We ran DFT-LDA on Co_{In} (site 2 of 2) in ε-InSe (site fraction 1/16) and found that its net spin magnetisation per cell is 2 μB and its maximum atom-resolved spin moment is 1.904 μB.
We ran optB88-vdW on a neutral Hf vacancy (site 1 of 2) in Hf3SnO8 in C2/m (36-atom cell) and found that its net spin magnetisation per cell is 3.998 μB and its maximum atom-resolved spin moment is 0.619 μB.
When Sc_{Hf} in cubic Hf3La2O9 in I23, no. 197 (site fraction 1/6) is calculated with PBEsol+SOC, the net spin magnetisation per cell is 0.933 μB, the maximum atom-resolved spin moment is 0.211 μB and the largest magnitude of the atomic orbital moment μ_L is 0.006 μB.
We ran PBEsol+SOC on neutral V_{Ca} in tetragonal CaKRbH4 in I4mm, no. 107 (supercell of 35 atoms) and found that its net spin magnetisation per cell is 2 μB, its maximum atom-resolved spin moment is 0.273 μB and its largest magnitude of the atomic orbital moment μ_L is 0.000 μB.
When Ru substituting for Bi in SrBi2O6 in P-31m (12.5% Ru) is calculated with r2SCAN meta-GGA, the net spin magnetisation per cell is 3 μB and the maximum atom-resolved spin moment is 1.673 μB.
We ran mBEEF on Bi_{S} in chalcopyrite AlCuS2 in I-42d, no. 122 (site fraction 1/16) and found that its net spin magnetisation per cell is 0.995 μB and its maximum atom-resolved spin moment is 0.247 μB.
We ran r2SCAN meta-GGA on Li_{Na} in monoclinic Ru2NaKO6 in C2/c, no. 15 (doped with 16.7% lithium) (remark: not the ground state) and found that its net spin magnetisation per cell is 12 μB and its maximum atom-resolved spin moment is 0.483 μB.
We ran DFT (PBEsol) on neutral Cu_{i} in triclinic Cs2SbSnH in P-1, no. 2 (supercell of 30 atoms) and found that its net spin magnetisation per cell is 1 μB and its maximum atom-resolved spin moment is 0.151 μB.